Computed values

formula  system  theory  remark  log10 kr (reverse reaction, kr in s⁻¹) at 250 °C
clean (110) surface of tungsten  reaction Ru(tmm)(CO)3 → Ru(tmm)(CO)2* + CO* (Ru(tmm)(CO)3 = tricarbonyl(trimethylenemethane)ruthenium) at a full inhibitor layer of trimethoxy(propyl)silane (bound by Si(nPr)(OMe)3 → SiC5H13O2* + CH2O* + ½ H2; 2.0 per nm²), A = 1.48 nm², P = 10 Pa  transition-state theory on optB88-vdW//r2SCAN+rVV10  not checked against measurements; a spectator ligand has slipped on or left its metal; from a constrained structure, not a true saddle; other bonds change too; the inhibitors move aside, over an unknown barrier; the top may be a constrained point on the way into the layer; with estimated vibrations  -0.6